crystal, system, functional, bond length from Sn to the ligand's alcohol O [Å], bond length from Sn to the ligand's carboxyl O [Å], shortest bond length from Sn to hydroxide [Å], longest bond length from Sn to hydroxide [Å], shortest bond length from Sn to water [Å], longest bond length from Sn to water [Å]
aqueous [Sn(C6H6O7)(OH)2(H2O)2], "distorted octahedral, singlet, ligand bound by 1 alcohol O and 1 carboxyl O, protonated at carboxyl O ×2; ligand, in any protonation state: citrate", B3LYP-D4/C-PCM with no outer waters, 2.048, 2.111, 1.999, 2.015, 2.216, 2.221